Computed values

Within rev-vdW-DF2, the reaction cyclo[C(CH2CH2)CHCHCHCH]* + O* → cyclo[C(CHCH2)CHCHCHCH]* + OH* on Mo(110) (remark: this method missed its lab check) is found to have an activation barrier from the separately adsorbed reactants of 1.14 eV.
Glide on (110) with slip vector 1/2[1-11] in cubic tungsten (W) [Im-3m] was studied in DFT-r2SCAN, where its slip vector length equals 2.744 Å.